First-principles data

HISS predicts that cobalt at the aluminum position in AlN (net spin 5 μB at charge +1 and 4 μB at charge 0) has a mass-weighted displacement ΔQ between the charge states (+1/0) of 0.70 amu^½ Å and a largest displacement of an atom between the charge states (+1/0) of 0.05 Å.
hybrid DFT (HSE06) predicts that an In vacancy in the interface region of HfO2 on In-terminated InAs(001) (3.5 Å into the InAs from interface 2, the lower cation-terminated (001) face of InAs against HfO2, at a site bonded to 4 As) (remark: one site in one model; one charge is only metastable; not converged with the cell's size; this method missed its lab check; includes rebonding) has a mass-weighted displacement ΔQ between the charge states (-1/-2) of 23.7 amu^½ Å.
DD-r2SCAN gives magnesium at the zinc position complexed with the fluorine interstitial in InGaZnO4 (P2/m) (with its cations ordered, net spin 1 μB at charge 0 and 0 μB at charge -1) (remark: the same atoms are lower as another defect) a mass-weighted displacement ΔQ between the charge states (0/-1) of 5.24 amu^½ Å and a largest displacement of an atom between the charge states (0/-1) of 0.54 Å.
DD-r2SCAN gives N on Si's site next to Zn on Si's site in diamond cubic Si (Fd-3m) (net spin 1 μB at charge 0 and 0 μB at charge -1) a mass-weighted displacement ΔQ between the charge states (0/-1) of 2.80 amu^½ Å and a largest displacement of an atom between the charge states (0/-1) of 0.31 Å.
DFT (r2SCAN) gives the nitrogen interstitial in HfZrO4 (Pc) (net spin 1 μB at charge +4 and 0 μB at charge +3, in a metastable form at charge +3) (remark: one charge is never the lowest (negative U); one charge would lose its carrier to a band) a mass-weighted displacement ΔQ between the charge states (+4/+3) of 2.97 amu^½ Å and a largest displacement of an atom between the charge states (+4/+3) of 0.39 Å.
DFT (r2SCAN) gives P on Se's site in zinc-blende ZnSe (F-43m) (net spin 0 μB at charge +1 and 1 μB at charge 0) (remark: one charge would lose its carrier to a band) a mass-weighted displacement ΔQ between the charge states (+1/0) of 13.49 amu^½ Å and a largest displacement of an atom between the charge states (+1/0) of 0.86 Å.
hybrid DFT (HSE06) predicts that the hydrogen interstitial complexed with an oxygen self-interstitial in bixbyite In2O3 (Ia-3) (net spin 1 μB at charge 0 and 0 μB at charge -1) (remark: one charge is never the lowest (negative U)) has a mass-weighted displacement ΔQ between the charge states (0/-1) of 3.99 amu^½ Å and a largest displacement of an atom between the charge states (0/-1) of 0.20 Å.
HISS predicts that titanium at the hafnium position complexed with the nitrogen interstitial in baddeleyite-type HfO2 (net spin 0 μB at charge +1 and 1 μB at charge 0, in a metastable form at charge +1) (remark: one charge is never the lowest (negative U)) has a mass-weighted displacement ΔQ between the charge states (+1/0) of 2.64 amu^½ Å and a largest displacement of an atom between the charge states (+1/0) of 0.21 Å.
HISS gives technetium at the silicon position in β-Si3N4 (net spin 3 μB at charge -4 and 2 μB at charge -5) (remark: one charge is never the lowest (negative U); an unsure charge correction) a mass-weighted displacement ΔQ between the charge states (-4/-5) of 1.09 amu^½ Å and a largest displacement of an atom between the charge states (-4/-5) of 0.07 Å.
DD-r2SCAN predicts that N on O's site next to a vacancy of O in beta-Ga2O3 (C2/m) (on the O site with 3 Ga neighbours at a mean 1.91 Å and the O site with 4 Ga neighbours at a mean 2.01 Å, net spin 1 μB at charge 0 and 0 μB at charge -1, in a metastable form at charge -1) (remark: one charge is never the lowest (negative U)) has a mass-weighted displacement ΔQ between the charge states (0/-1) of 3.57 amu^½ Å and a largest displacement of an atom between the charge states (0/-1) of 0.33 Å.
HISS gives iron at the hafnium position in hafnon (HfSiO4) (net spin 5 μB at charge -1 and 4 μB at charge -2) a mass-weighted displacement ΔQ between the charge states (-1/-2) of 1.59 amu^½ Å and a largest displacement of an atom between the charge states (-1/-2) of 0.10 Å.
DFT (r2SCAN) predicts that nitrogen at the oxygen position in hexagonal La2O3 (net spin 1 μB at charge 0 and 0 μB at charge -1) has a mass-weighted displacement ΔQ between the charge states (0/-1) of 2.66 amu^½ Å and a largest displacement of an atom between the charge states (0/-1) of 0.08 Å.
HISS gives the tungsten interstitial in alpha-Al2O3 (net spin 0 μB at charge 0 and 1 μB at charge -1) (remark: one charge is never the lowest (negative U)) a mass-weighted displacement ΔQ between the charge states (0/-1) of 7.86 amu^½ Å and a largest displacement of an atom between the charge states (0/-1) of 1.31 Å.
DD-r2SCAN gives mercury at the magnesium position in MgO (net spin 1 μB at charge -1 and 0 μB at charge -2) a mass-weighted displacement ΔQ between the charge states (-1/-2) of 1.26 amu^½ Å and a largest displacement of an atom between the charge states (-1/-2) of 0.09 Å.
DFT (r2SCAN) predicts that a sulfur vacancy in zinc-blende ZnS (F-43m) (net spin 0 μB at charge +2 and 1 μB at charge +1) (remark: one charge is never the lowest (negative U)) has a mass-weighted displacement ΔQ between the charge states (+2/+1) of 7.22 amu^½ Å and a largest displacement of an atom between the charge states (+2/+1) of 0.45 Å.
DFT (r2SCAN) predicts that vanadium (V, which isn't a vacancy) on Ti's site in rutile TiO2 (P42/mnm) (net spin 0 μB at charge +1 and 1 μB at charge 0) (remark: depends on the cell's size) has a mass-weighted displacement ΔQ between the charge states (+1/0) of 2.98 amu^½ Å and a largest displacement of an atom between the charge states (+1/0) of 0.17 Å.
HISS predicts that an indium substitutional complexed with a nitrogen substitutional in Ge (net spin 0 μB at charge 0 and 1 μB at charge -1) (remark: depends on the cell's size) has a mass-weighted displacement ΔQ between the charge states (0/-1) of 1.02 amu^½ Å and a largest displacement of an atom between the charge states (0/-1) of 0.04 Å.
DFT (r2SCAN) gives copper at the aluminum position in rhombohedral LaAlO3 (net spin 0 μB at charge +2 and 1 μB at charge +1) (remark: the spin is unsure; one charge would lose its carrier to a band) a mass-weighted displacement ΔQ between the charge states (+2/+1) of 1.36 amu^½ Å and a largest displacement of an atom between the charge states (+2/+1) of 0.09 Å.
HISS predicts that calcium at the gallium position complexed with a gallium vacancy in GaN (net spin 1 μB at charge -1 and 2 μB at charge -2, in a metastable form at charge -2) (remark: one charge is never the lowest (negative U); the pair isn't bound at some charges) has a mass-weighted displacement ΔQ between the charge states (-1/-2) of 3.23 amu^½ Å and a largest displacement of an atom between the charge states (-1/-2) of 0.33 Å.
DD-r2SCAN gives a phosphorus self-interstitial in GaP (net spin 0 μB at charge +1 and 1 μB at charge 0, in a metastable form at charge 0) a mass-weighted displacement ΔQ between the charge states (+1/0) of 5.04 amu^½ Å and a largest displacement of an atom between the charge states (+1/0) of 0.55 Å.
hybrid DFT (HSE06) gives interstitial H near the interface of Si3N4 on the polar faces of Al0.25Ga0.75N (2.0 Å into the Al0.25Ga0.75N from interface 2, the N face, (000-1), of Al0.25Ga0.75N against Si3N4, bonded to 1 N at charge +1, bonded to 3 Al at charge -1) (remark: one site in one model; one charge is only metastable; this method missed its lab check; includes rebonding) a mass-weighted displacement ΔQ between the charge states (+1/0) of 2.6 amu^½ Å.
hybrid DFT (HSE06) predicts that yttrium at the zirconium position in zircon-type ZrSiO4 (net spin 1 μB at charge 0 and 0 μB at charge -1) (remark: depends on the cell's size) has a mass-weighted displacement ΔQ between the charge states (0/-1) of 2.96 amu^½ Å and a largest displacement of an atom between the charge states (0/-1) of 0.40 Å.
hybrid DFT (HSE06) predicts that vanadium at the silicon position complexed with a carbon vacancy in 4H-SiC (on the hexagonal site of C and the quasi-cubic site of Si, net spin 1 μB at charge +2 and 2 μB at charge +1, in a metastable form at charge +1) has a mass-weighted displacement ΔQ between the charge states (+2/+1) of 1.00 amu^½ Å and a largest displacement of an atom between the charge states (+2/+1) of 0.11 Å.
hybrid DFT (HSE06) gives Si on C's site near the interface of SiO2 on 4H-SiC(11-20) (0.5 Å into the 4H-SiC from interface 1, at a site bonded to 4 Si) (remark: one site in one model; includes a wider rearrangement of the stack; involves a charge that breaks a bond of the interface's own; this method missed its lab check; includes rebonding) a mass-weighted displacement ΔQ between the charge states (0/-2) of 13.7 amu^½ Å.
hybrid DFT (HSE06) predicts that an O vacancy near the interface of SiO2 on polar Al0.25Ga0.75N surfaces (1.4 Å into the amorphous SiO2 from interface 1, the metal face, (0001), of Al0.25Ga0.75N against SiO2, at a site bonded to 1 Ga + 2 Si) (remark: one site in one model; includes a wider rearrangement of the stack; not converged with the cell's size; this method missed its lab check; includes rebonding) has a mass-weighted displacement ΔQ between the charge states (+2/0) of 16.0 amu^½ Å.
hybrid DFT (HSE06) predicts that an H interstitial near the interface of pseudomorphic Al0.5Ga0.5N with GaN(0001) (0.1 Å into the Al0.5Ga0.5N from interface 2, the N face, (000-1), of GaN against Al0.5Ga0.5N, bonded to 1 Ga + 1 N at charge +1, bonded to 2 Al + 1 Ga at charge -1) (remark: one site in one model; this method missed its lab check; includes rebonding) has a mass-weighted displacement ΔQ between the charge states (+1/-1) of 7.5 amu^½ Å.
hybrid DFT (HSE06) gives interstitial H near the interface of orthorhombic HfO2(100) on amorphous Al2O3 (3.5 Å into the amorphous Al2O3 from interface 1, bonded to 1 O at charge +1, bonded to 2 Al at charge -1) (remark: one site in one model; its depth differs with its charge; this method missed its lab check; includes rebonding) a mass-weighted displacement ΔQ between the charge states (+1/-1) of 9.9 amu^½ Å.
DD-r2SCAN gives rhenium at the cadmium position in CdTe (net spin 4 μB at charge +1 and 5 μB at charge 0, in a metastable form at charge +1) a mass-weighted displacement ΔQ between the charge states (+1/0) of 6.91 amu^½ Å and a largest displacement of an atom between the charge states (+1/0) of 0.19 Å.
DD-r2SCAN predicts that antimony at the yttrium position in cubic Y2O3 (on the Y site with 6 O neighbours at a mean 2.28 Å, net spin 1 μB at charge -1 and 0 μB at charge -2) (remark: one charge is never the lowest (negative U)) has a mass-weighted displacement ΔQ between the charge states (-1/-2) of 3.28 amu^½ Å and a largest displacement of an atom between the charge states (-1/-2) of 0.24 Å.
HISS gives a palladium substitutional in cubic diamond (C) (net spin 0 μB at charge +2 and 1 μB at charge +1) a mass-weighted displacement ΔQ between the charge states (+2/+1) of 1.42 amu^½ Å and a largest displacement of an atom between the charge states (+2/+1) of 0.13 Å.
HSE06+D3(BJ) predicts that sulfur on the oxygen site near the a-HfO2/1L-MoS2 interface (1.4 Å into the amorphous HfO2 from interface 2, at a site bonded to 4 Hf) (remark: one site in one model; includes a wider rearrangement of the stack; not converged with the cell's size; this method missed its lab check; includes rebonding) has a mass-weighted displacement ΔQ between the charge states (+2/0) of 18.5 amu^½ Å.
HISS gives carbon at the oxygen position complexed with the copper interstitial in alpha-quartz SiO2 (net spin 1 μB at charge -2 and 0 μB at charge -3, in a metastable form at charge -3) (remark: one charge is never the lowest (negative U); an unsure charge correction) a mass-weighted displacement ΔQ between the charge states (-2/-3) of 5.90 amu^½ Å and a largest displacement of an atom between the charge states (-2/-3) of 0.53 Å.